First-principles data

formula	symmetry	system	method	remark	substitution energy [eV]
CuAg$_6$	I4/mmm	$\mathrm{Au_{Ag}}$ center (site 1 of 3), 1 of 30 replaced	GGA-PBEsol	-	-0.18
Sn$_4$ZnRh$_2$	R$\bar{3}$m	$\mathrm{Cu_{Zn}}$ center, 1 of 4 replaced	GGA-PBEsol	-	0.23
2H-SnS2	P-3m1	N substituting for S, 1 in 18	r²SCAN+D3(BJ)	doubtful	2.83
monoclinic As2Te3	-	Au substituting for Te (site 3 of 3), 1 in 18	DFT-LDA	doubtful: it includes the strain energy of another functional's geometry	0.96
CoCrV$_2$	P4/mmm	$\mathrm{Fe_{Co}}$ center, 1 of 8 replaced	r²SCAN	doubtful	0.30
Y$_3$Mg$_5$	Cmmm	$\mathrm{Zn_{Mg}}$ center (site 3 of 3), 1 of 20 replaced	AM05	doubtful: it includes the strain energy of another functional's geometry	-0.35
Hf4Pt3Au	Pm	Pd substituting for Au, 1 in 4	r²SCAN	-	-0.31
Bi$_4$Si$_3$O$_{12}$	I$\bar{4}$3d	$\mathrm{Mo_{Si}}$ center, 1 of 6 replaced	DFT-LDA	doubtful: it includes the strain energy of another functional's geometry	5.01
GeSiC	I-4m2	As substituting for Si, 1 in 10	GGA-PBEsol	-	1.15
hexagonal-diamond Ge	P6$_3$/mmc	$\mathrm{Br_{Ge}}$ center, 1 of 48 replaced	PET-MAD-S 1.6 (machine-learned potential)	-	2.46
TaZr$_4$Hf$_3$N$_8$	R$\bar{3}$m	$\mathrm{Sc_{Zr}}$ center (site 1 of 2), 1 of 8 replaced	r²SCAN	-	-0.89
Hf3ZrC3N	Cm	S substituting for N (next to 3 Hf and 3 Zr), 1 in 6	GGA-PBEsol	doubtful: it relaxed to a cell whose proportions differ from the given one's by over 8%	1.57
RuMnYC$_2$	I$\bar{4}$m2	$\mathrm{Fe_{Ru}}$ center, 1 of 5 replaced	GGA-PBEsol	-	-1.06
CaN6	Fddd	Se substituting for N (2-fold site), 1 in 36	GGA-PBEsol	-	3.78
AuFeSr$_2$O$_6$	R$\bar{3}$	$\mathrm{La_{Sr}}$ center, 1 of 6 replaced	GGA-PBEsol	not the ground state; doubtful: the cell isn't fully relaxed	-2.67
Nb3Te4	P63/m	Zr substituting for Nb, 1 in 12	r²SCAN+rVV10+SOC	doubtful: it includes the strain energy of another functional's geometry	-1.06
Sn$_3$TiS$_8$	P$\bar{3}$m1	$\mathrm{N_{S}}$ center (site 3 of 4), 1 of 24 replaced	PET-OMat-S (machine-learned potential)	doubtful: it includes the strain energy of another functional's geometry	2.58
NaScPb2O6	R3	In substituting for Pb (site 1 of 2), 1 in 6	r²SCAN	-	-0.22
CaGa4O7	C2/c	Sn substituting for Ga (site 1 of 2), 1 in 8	DFT-LDA	-	2.42
MoBaO$_4$	C2/c	$\mathrm{As_{Mo}}$ center, 1 of 4 replaced	GGA-PBEsol	-	5.16
Ag$_2$Mg$_{13}$	P$\bar{1}$	$\mathrm{Cd_{Ag}}$ center, 1 of 6 replaced	DFT-LDA	doubtful: it includes the strain energy of another functional's geometry	0.27
RbI$_3$	Pnma	$\mathrm{Na_{Rb}}$ center, 1 of 8 replaced	optB88-vdW	doubtful: it includes the strain energy of another functional's geometry	1.14
Al$_3$Fe$_4$B$_2$	P4/mmm	$\mathrm{Si_{Al}}$ center (next to 2 Al, 4 B and 8 Fe), 1 of 12 replaced	r²SCAN+rVV10	-	0.12
PdCoGe$_4$	R$\bar{3}$m	$\mathrm{Ru_{Co}}$ center, 1 of 4 replaced	MACE-MPA-0 (machine-learned potential)	-	0.15